r2SCAN predicts that Si solute at the Σ5(210)[001] STGB in fcc Ir (most stable site, one solute atom per 0.83 nm²) has a smallest Si-Ir spacing around the Si solute of 2.33 angstrom, a Bader charge on the Si solute atom of 1.39 e and a V_Voronoi of the Si solute of 14.3 Å3.